DFT results

Within r²SCAN, substitutional O on the C site at the Si core of the vacancy Frank partial in silicon carbide (P6_3mc, hexagonal) (4H polytype, b = 1/4[0001], ξ along ⟨11-20⟩, faulted (0001) plane, lowest-energy core among those searched, 12.3 Å line length per defect) (remark: this method missed its lab check in Si) is found to have an E_b to the dislocation (E_b > 0 attractive), E_F at midgap, q_core = 0, q_bulk = +2 of 1.79 eV, an E_b to the dislocation (q = +2, E_b > 0 attractive) of 0.81 eV, an E_b to the dislocation (q = +1, E_b > 0 attractive) of 1.91 eV and an E_b to the dislocation (q = 0, E_b > 0 attractive) of 2.86 eV.
Within HSE06 on r²SCAN geometries, S interstitial at the 90° Shockley partial dislocation in silicon (Fd-3m, cubic) (Burgers vector 1/6⟨112⟩, line along ⟨110⟩, glide plane (111), core structure: glide set, with the single-period reconstruction, one defect per 15.4 Å of line) (remark: the same calculation in r2SCAN missed its lab check) is found to have an E_b to the dislocation (q = 0, E_b > 0 attractive) of 1.69 eV.
Within dielectric-dependent r²SCAN hybrid on r²SCAN geometries, Au on Ga's site at the As core of the 90° Shockley partial in GaAs (F-43m) (Burgers vector 1/6⟨112⟩, line along ⟨110⟩, glide plane (111), core structure: glide set, with the double-period reconstruction, one defect per 16.0 Å of line) (remark: the same calculation in r2SCAN missed its lab check in Si; includes the potential of a charged line, which depends on the cell) is found to have an E_b to the dislocation (E_b > 0 attractive), E_F at midgap, q_core = -2, q_bulk = -1 of 1.27 eV.